Calculations on the rubidium mercury antimonide Rb4HgSb2 [R-3m] with PET-OMAD-S+D3(BJ) (machine-learned potential) yield a B_0 of 15 GPa.
With MN12-SX, we obtain for the yttrium zinc germanide YZn2Ge [P4/mmm] (+2.4% biaxial strain in the (001) plane) a calculated bandgap of 0.00 eV.
Calculations on Cd2Pb2SSe3 [R3m] with DFT-r2SCAN yield an average volume per atom of 25.3 Å³ per atom.
With r2SCAN+SOC, we obtain for the lanthanum gold cadmium antimonide LaAuCdSb2 [P3m1] a formation energy per atom of -0.73 eV/atom.
With DFT-r2SCAN, we obtain for lithium platinate [C2/m] (+1.5% uniaxial strain along [100]) a softest optical mode frequency at q = 0 (negative if unstable) of 128.3 cm⁻¹, an average ε_∞ of 5.061 and an isotropically averaged refractive index n(λ → ∞) of 2.250.
Calculations on Sr4Sb2O [I4mm] with DFT-HSE06 yield a calculated minimum direct energy gap of 1.708 eV.
With r2SCAN+rVV10, we obtain for HgPb4Se2Te3 [R3m] an average electron effective mass of 0.20 mₑ.
With rVV10, we obtain for PtSnS2TeSe [C2/m] a softest optical mode frequency at q = 0 (negative if unstable) of 60.74 cm⁻¹.